rev-vdW-DF2 run on dried amorphous SiO₂ surface exposing strained silicon atoms and bearing 1.4 free OH groups per square nanometer, band of the bend of OH bonded to Si (mixed with the motion of the slab's own bonds; the higher in wavenumber of 2 such; one mode per cell), simulation cell of 1.5 nm² (remark: not checked against measurements; one small patch, and a learned potential made the glass) finished: infrared intensity I_⊥ (per cell, field perpendicular to the surface plane) = 97 km/mol